NdTiGe [P4/nmm] | PBE | crystal density: 6.47 g/cm3
KNiCoF₆ [Cccm, #66] | r2SCAN+U | V/N: 13.4 Å3/atom